{"formula": "wurtzite GaN", "case": "hydrogen interstitial defect adjacent to arsenic substituting for nitrogen, charge 0, spin 1/2, about Cs symmetry, nucleus: N with 4 Ga at 1.93 to 1.97 Å, 1.97 Å from the atom with the most spin", "xc": "DD-PBE0 on HSE06 geometries", "remark": "this charge is never the stable one", "¹⁴N isotropic hyperfine coupling constant [MHz]": 32.6, "dipolar hyperfine coupling T of ¹⁴N (A∥ = A_iso + 2T) [MHz]": 2.84, "C_Q(¹⁴N) [MHz]": 0.36, "Voronoi spin population of the atom [electrons]": 0.066}
{"formula": "acid hydrolysis of the Si–N bond in the silicon nitride cluster model Si(NH2)3-NH2 by H3O⁺ in aqueous solution", "case": "with 4 extra explicit water molecules and 1 M etchant, via an associative route", "xc": "ωB97M-V/C-PCM//B3LYP-D4", "remark": "this method missed its lab check", "free energy of the pre-reaction complex with respect to the isolated reactants at 25 °C [kJ/mol]": -34.1, "G(TS1) − G(separated reactants) for Si–O formation at 25 °C [kJ/mol]": -10.0, "free energy of intermediate 2 (an adduct) with respect to the isolated reactants at 25 °C [kJ/mol]": -14.6, "relative Gibbs energy of intermediate 3 (adduct, 25 °C, separated reactants = 0) [kJ/mol]": -96.1, "ΔG(INT4) vs. separated reactants (adduct, 25 °C) [kJ/mol]": -95.4, "Gibbs free energy of the fourth transition state (Si-N bond cleavage) relative to the separated reactants at 25 °C [kJ/mol]": -59.7}
{"formula": "aqueous etch step in which F⁻ breaks the Si-O bond of Si(OH)3-OH", "case": "1 extra explicit H2O, 1 M etchant, associative mechanism", "xc": "r2SCAN-D4/SMD//B3LYP-D4", "remark": "this method missed its lab check; with so few waters the barrier may be far off", "activation free energy at 25 °C (largest rise from the reactants or any earlier minimum) [kJ/mol]": 56.0, "log10 of the Eyring rate constant per bond (s⁻¹) at 25 °C and 1 M etchant": 3.0}
{"formula": "amorphous Al2O3 with 7.2 F per nm²", "case": "etch step *AlF + *O + HF(g) + HF(g) → *AlF-F + *O-H + HF(g) (HF splitting its H-F bond over AlF and O, with a second HF as the proton's relay), at a site with one Al that starts bonded to F at 1.78, O at 1.80, O at 1.88, O at 1.88 and O at 1.88 Å, 1.11 nm² cell", "xc": "HSE06-D3(BJ)//r2SCAN+rVV10", "remark": "one patch of a glass that a learned potential made; one site of one small amorphous model; the surface is metastable, as it has a lower form", "lowest unoccupied energy level of the slab relative to vacuum after the reaction step and removal of any gaseous product [eV]": -4.17}
{"formula": "surface reaction SiH3N(C(CH3)(NCH3))(CH3)(ads) → Me-amd(ads) + SiH3(ads) on CoSi2(110) (Co/Si termination)", "case": "Me-amd: N,N'-dimethylacetamidinate", "xc": "r2SCAN+rVV10//rev-vdW-DF2", "remark": "the same calculation in rev-vdW-DF2 missed its lab check; it probably has a faster way to split; DFT didn't follow the whole path", "barrier height from the adsorbed reactant to the transition state [eV]": 0.06, "apparent activation energy relative to the gas-phase reactant [eV]": -1.17}
{"formula": "amorphous In-Zn oxide (In:Zn = 1:3)", "case": "Zn atom (with a share of the trapped electrons; neighbours O at 1.93 and 2.05 Å; nearest metal Zn at 2.37 Å; 1.65 Å from the defect) at an O vacancy with one H 3.2 Å away (charge -1; as H on metal; the missing O was bonded to 4 Zn; the metals nearest to the vacant site are Zn at 1.5 Å, Zn at 1.6 Å, Zn at 2.0 Å, Zn at 2.7 Å and Zn at 3.2 Å)", "xc": "HSE06 on r2SCAN geometries", "remark": "such values missed their lab check; a learned potential made the glass; it may ionize in a larger cell; metals trap two of the electrons, and in HSE06 such forms are almost never as stable as charge +1; the sign means little, as η is near 1", "⁶⁷Zn quadrupole coupling constant (C_Q) [MHz]": 41.2, "EFG asymmetry parameter η": 0.98}
{"formula": "RuO2", "sg": "P4_2/mnm", "case": "argon diffusing interstitially, fastest direction: [001]", "xc": "r2SCAN + harmonic transition-state theory", "remark": "not checked against measurements; run without spin, though r2SCAN would give the crystal moments; the small cell strains the interstitial, raising its energy; most of the impurity would be trapped at vacancies, so a measured diffusivity would be lower; reaching this path from the most stable site may cost more", "log₁₀[D(100 °C)/(m² s⁻¹)]": -17.2, "log₁₀[D(400 °C)/(m² s⁻¹)]": -13.0, "log₁₀[D(800 °C)/(m² s⁻¹)]": -11.0, "diffusion E_a (local Arrhenius slope, 400 °C) [eV]": 0.70, "log10 of the diffusion pre-exponential factor D_0 (m²/s) at 400 °C": -7.7}
{"formula": "reaction Ru(acac)2(CO)2* → Ru(acac)(CO)2* + acac* on Al-terminated RuAl(100) precovered with 4.3 C2H5 per nm²", "case": "1.61 nm² cell, acac: acetylacetonate", "xc": "r2SCAN+rVV10//rev-vdW-DF2", "remark": "the same calculation in rev-vdW-DF2 missed its lab check on clean surfaces' barriers; the clean surface was searched harder than the layer; only an estimate, as no saddle converged; it binds differently on the clean surface", "ΔE_TS relative to the clean surface (gas-phase reference for both) [eV]": 2.34}
{"formula": "the reaction CC(O)O* → CO2* + C* on Ru(10-15) precovered with 14.8 O per nm²", "case": "1.35 nm² cell", "xc": "RPBE//rev-vdW-DF2", "remark": "the layer rearranges into a higher form than its reference, and a lower one may exist; the search may have missed a lower arrangement of the layer; it binds differently on the clean surface", "ΔE_TS relative to the clean surface (gas-phase reference for both) [eV]": 3.26}
{"formula": "monoclinic HfO2(001) hydroxylated to 7.6 bridging OH/nm²", "case": "reaction O-Zr(C5H5)(NMe2)2* + H2O → O-Zr(C5H5)(NMe2)(OH)* + HNMe2 (co-reactant's ligand exchange; following O-H* + ZrCp(NMe2)3 → O-Zr(C5H5)(NMe2)2* + HNMe2; the grafted Zr is bonded to two O and one OH of the surface), 1.06 nm² supercell", "xc": "HSE06-D3(BJ)//r2SCAN+rVV10", "remark": "r2SCAN+rVV10 missed its lab check on barriers; a higher saddle may lie on the way; the barrier may be largely the molecule's release from another site", "transition-state energy above the adsorbed reactants [eV]": 0.79, "transition-state energy relative to the separated reactants [eV]": -0.07, "reverse barrier from the adsorbed products [eV]": 1.11}
{"formula": "hydroxylated hexagonal La2O3(0001) at a coverage of 10.0 OH per nm²", "case": "reaction O-H* + O-AlEt2* → (O)2AlEt* + C2H6 (later ligand exchange; following O-H* + AlEt3 → O-AlEt2* + C2H6; the grafted Al is bonded to one O and one OH of the surface), 1.20 nm² surface cell", "xc": "HSE06-D3(BJ)//r2SCAN+rVV10", "remark": "not checked against measurements; may be largely strain; other bonds change too", "reaction energy including product desorption [eV]": -0.50, "ΔE_rxn (adsorbed products, before desorption) [eV]": -0.83, "E_des of the gaseous product [eV]": 0.33}
{"formula": "amorphous indium gallium oxide with an atomic In:Ga ratio of 1:1", "case": "In atom (neighbours O at 2.12, 2.13, 2.15, 2.29, 2.29 and 2.31 Å; nearest metal Ga at 2.96 Å), pristine structure from quench run 8", "xc": "r2SCAN meta-GGA", "remark": "not checked against measurements; a learned potential made the glass", "initial-state In 1s binding energy relative to the average for indium in the defect-free film [eV]": 0.13}
{"formula": "TaN", "sg": "P-62m", "case": "Cu migration by the vacancy mechanism, on Ta's site, paired with a vacancy of Ta", "xc": "RPBE on r2SCAN geometries", "remark": "the same calculation in r2SCAN missed its lab check; may not be converged with the cell's size", "Q at fixed vacancy concentration [eV]": 3.58}
{"formula": "initially clean Cu(111) surface with H at a coverage of 9.1 × 10¹⁴ cm⁻²", "case": "recoil ejection of H from the surface, T = 0 K, cell area A = 0.66 nm², E_recoil = 2.72 eV, outward and ⊥ surface, outermost H bound to 3 substrate Cu atoms, single trajectory", "xc": "r2SCAN molecular dynamics", "H kinetic energy perpendicular to the surface at 2.44 fs [eV]": 2.18, "H kinetic energy perpendicular to the surface at 5.41 fs [eV]": 1.16, "H kinetic energy perpendicular to the surface at 9.9 fs [eV]": 0.43, "H kinetic energy perpendicular to the surface at 15.67 fs [eV]": 0.21}
{"formula": "Zn2SnO4 (P4122) doped to 3.1×10²¹ cm⁻³ with Sb on the Zn sublattice (12.5% of sites)", "case": "ordered array of neutral impurities, 4 nearest-neighbor O, pure host's r2SCAN lattice, local symmetry 2, spin-orbit coupling neglected", "xc": "TASK on r2SCAN geometries", "remark": "the same calculation in HSE06 missed its lab check; the mass is rough, as the band is strongly mixed", "electron optical effective mass [mₑ]": 0.818, "bare plasma energy [eV]": 2.28}
{"formula": "the gas-phase abstraction Cu(P(CH3)3)(acac) + H → Cu(CH3C(O)CHC(CH2)O)(P(CH3)3) + H2", "case": "acac: acetylacetonate", "xc": "r2SCAN-D4//ωB97X-D3(BJ)", "remark": "the same calculation in ωB97M-V missed its lab check on activation energies", "ΔH‡ (298 K, doublet path, vs. separated reactants) [kJ/mol]": -4.5}